Computed values

According to r2SCAN+rVV10, 1L-PtSTe/1L-HfNBr has a binding energy of 13.6 meV/Å², a spacing of 3.73 Å and an interface dipole of 0.102 eV.